DFT results

rSCAN gives CoAg in R-3m (no spin) (remark: doubtful: it includes the strain energy of another functional's geometry) an E − E(FM start) of 744.3 meV per Co atom. HSE06 predicts that PtCoBr6 in C2/m, monoclinic (AFM, alternating (010) planes) (remark: doubtful: it includes the strain energy of another functional's geometry) has an E − E(FM start) of -0.07 meV per Co atom.